Computed values

C2 on the Ni/Si-terminated NiSi(111) surface at an initial Si adatom coverage of 13.0 nm⁻², slab cell with a surface area of 1.16 nm² by rev-vdW-DF2 (remark: the surface itself rearranges) => shortest bond from adsorbate C to surface Si 1.83 Å, C-C bond length within the adsorbate 1.38 Å